Computed values

1. HfVC (Pmn2₁): GGA-PBEsol mean density of states in a window of roughly ±0.2 eV centred on E_F 0.703 states/eV per atom, Hill-averaged shear modulus G_H 95.91 GPa, Hill-averaged Young's modulus 246.8 GPa, directionally averaged bare plasma frequency 3.645 eV, orientation-averaged ρλ product 11.65 10⁻¹⁶ Ω m², ν_H 0.286
2. MnNiPdSe₆ (P312): r2SCAN+rVV10 (remark: not the ground state) mean density of states in a window of roughly ±0.2 eV centred on E_F 0.322 states/eV per atom, near-E_F spin polarization 22.53 %, maximum local spin moment 3.287 μ_B